Formula  Space group  Functional  Result
orthorhombic La4P3Se  #65  r²SCAN+rVV10  imaginary part of the interband dielectric function at 0.5 eV 1.6; imaginary part of the interband dielectric function at 0.75 eV 0.36; imaginary part of the interband dielectric function at 1 eV 0.19; imaginary part of the interband dielectric function at 1.25 eV 0.34; imaginary part of the interband dielectric function at 1.5 eV 1.3; imaginary part of the interband dielectric function at 2 eV 5.2
monoclinic TlCu(SO4)(OH)  #11  r²SCAN+rVV10  band gap pressure coefficient 3.9 meV/GPa; calculated hydrostatic deformation potential of the gap (dE_g/dlnV) -0.17 eV; calculated dE_g^dir/d ln V -0.15 eV; volume scaling exponent of the magnetic moment 0.05; hydrostatic bulk modulus 43.1 GPa
tetragonal Tb2CdGe2  #127  r2SCAN meta-GGA  Ge–Ge nearest-neighbor distance 2.50 angstrom; minimum Cd–Ge interatomic distance 2.91 angstrom; minimum Tb–Ge interatomic distance 2.95 angstrom
C11H8ClN5O7  P-1  r²SCAN+SOC  magnitude of the valence-band spin splitting 0.00 meV; α (VB spin splitting) 0.00 eV Å; SOC-induced conduction-band spin splitting 0.00 meV; conduction-band spin-splitting coefficient α 0.00 eV Å
BaCu2V2O8  I-42d  r²SCAN+U  minimum V–O interatomic distance 1.67 angstrom; minimum Cu–O interatomic distance 1.93 angstrom; minimum Ba–O interatomic distance 2.75 angstrom
tetragonal ZrTa2Nb  #123  r2SCAN meta-GGA  width of the hyperbolic frequency range 0.00 eV; mean ε2 over 800–2500 nm (interband only, no Drude term) 37
tetragonal Rb2SeBr4Cl2  #139  r²SCAN+rVV10  E_above_hull 4 meV per atom; cohesive energy 2.60 eV per atom; volumetric mass density 3.89 g/cc
tetragonal Y2MgAu4Al3  #115  r2SCAN meta-GGA  DOS at the Fermi level (SOC included) 0.49 per eV per atom
tetragonal NiPt6Zn  #123  r²SCAN+SOC  Ni orbital moment for magnetization along the c axis 0.036 μB; mL(Ni) with spins along the a direction 0.038 μB
monoclinic C12H8Cl2N2  #14  r²SCAN+rVV10  size of the Cl NMR quadrupolar coupling CQ 68.4 MHz; highest Cl NQR frequency 34.3 MHz
orthorhombic Ta3Mn  #71  r2SCAN meta-GGA  Fermi-level DOS projected onto Ta 5d orbitals (per eV per Ta atom) 0.56; Fermi-level DOS projected onto Mn 3d orbitals (per eV per Mn atom) 0.37
hexagonal BaZrSe3  P63/mmc  r²SCAN+rVV10  L* (CIELAB colour) 63; CIELAB red-green coordinate a* -5; CIELAB yellow-blue coordinate b* 2; chroma in the CIE L*a*b* colour space 6